NiSi, thin (001)-oriented layer, thickness ~8 Å, Pt replacing the outermost Ni atoms by PBEsol => density of states within about 0.2 eV of the Fermi energy 0.379 states/eV per atom
Rh2SrAs2(1 0 1) slab (space group I4/mmm, No. 139), 7.6 Å thin film by r2SCAN+SOC => density of states within about 0.2 eV of the Fermi energy 0.293 states/eV per atom
Zr3C2N, thin (10-10)-oriented layer, ~8 Å thick ({211} of the parent cubic lattice) by WC => density of states within about 0.2 eV of the Fermi energy 0.598 states/eV per atom
Y4IrAg3 (space group P4/mmm), (110) surface, 12.4 Å film by PBEsol (remark: doubtful) => density of states within about 0.2 eV of the Fermi energy 0.756 states/eV per atom
GaAu2Zr(1 1 0) slab (space group Fm-3m, No. 225), 4.6 Å thin film by PBEsol => density of states within about 0.2 eV of the Fermi energy 0.788 states/eV per atom
PtAgBi2 (space group P-3m1), (11-20) surface, 8.9 Å film by HSE06 => density of states within about 0.2 eV of the Fermi energy 0.358 states/eV per atom
MgRhIn2 (space group Cmcm), (001) surface, 12.6 Å film by r²SCAN => density of states within about 0.2 eV of the Fermi energy 0.506 states/eV per atom
MoTi2Sb (space group P4/mmm, No. 123) by WC => density of states within about 0.2 eV of the Fermi energy 0.833 states/eV per atom, Fermi velocity averaged over the Fermi surface 3.011 10⁵ m/s
RhCr2N(11-20) slab (space group R3m, No. 160), 4.0 Å thin film by HSE06 => density of states within about 0.2 eV of the Fermi energy 0.450 states/eV per atom
NiBaSi(0 0 1) slab (space group Cmce, No. 64), 7.5 Å thin film by BEEF-vdW => density of states within about 0.2 eV of the Fermi energy 0.820 states/eV per atom
HfTiV2N4 (space group R3m), (11-20) surface, 6.0 Å film by PBEsol => density of states within about 0.2 eV of the Fermi energy 0.610 states/eV per atom
ZrMoN (space group P4/nmm), (100) surface, 6.4 Å film by HSE06 => density of states within about 0.2 eV of the Fermi energy 0.575 states/eV per atom
NiCo2Se4 (space group C2/m), (010) surface, 5.3 Å film by LDA => density of states within about 0.2 eV of the Fermi energy 0.771 states/eV per atom, spin polarization near the Fermi level -22.74 %, largest single-site spin moment (m_max) 0.557 μB
SnAu2Sr3 (space group P4/mmm, No. 123) by HSE06 => density of states within about 0.2 eV of the Fermi energy 0.492 states/eV per atom
NiPtTa4, thin (101)-oriented layer, thickness ~8 Å, Cu replacing the outermost Ni atoms by r²SCAN => density of states within about 0.2 eV of the Fermi energy 0.950 states/eV per atom
TaCaN2 (space group R-3m, No. 166) by HISS+SOC => density of states within about 0.2 eV of the Fermi energy 0.254 states/eV per atom, Fermi velocity averaged over the Fermi surface 7.276 10⁵ m/s